Computed values

Q: What does r²SCAN+rVV10 give for AuSe2O5 [C2/c]?
A: The bulk over shear modulus is 1.78, the longitudinal sound speed is 2.85 km/s, the transverse sound speed is 1.61 km/s, the mean sound speed is 1.79 km/s, the Debye temperature is 217 K and the minimum lattice thermal conductivity is 0.56 W/(m K).